First-principles data

compound, symmetry, system, theory, average nearest-neighbour interatomic distance [Å], film thickness t from the outermost nuclear positions [Å], shortest nearest-neighbor distance [Å]
Ba2SrSn2Sb4, C2/m, "(010) surface, 8.0 Å film", DFT-r2SCAN, 3.065, 5.648, 2.864
LaSc2NO2 (11-20), #164, 6.4 Å film, DFT-r2SCAN, 2.129, 5.452, 2.012